r2SCAN on HSE06 geometries run on quartz-type GeO₂, O vacancy, charge +1, spin 1/2, about C1 symmetry, nucleus: Ge with 3 O at 1.76 to 1.77 Å, with the most spin (remark: this charge is never the stable one) finished: ⁷³Ge NQCC (eQV_zz/h) = -8.44 MHz, N↑ − N↓ in the atom's Voronoi cell = 0.597 electrons
PBEsol on HSE06 geometries run on alpha-quartz SiO2 [P3221], As on Si's site next to Ge on Si's site, charge 0, spin 1/2, about C1 symmetry, nucleus: Ge with 4 O at 1.71 to 1.75 Å, part of the defect, 3.0 Å from the atom with the most spin (remark: this charge is never the stable one) finished: ⁷³Ge NQCC (eQV_zz/h) = -11.0 MHz, N↑ − N↓ in the atom's Voronoi cell = 0.000 electrons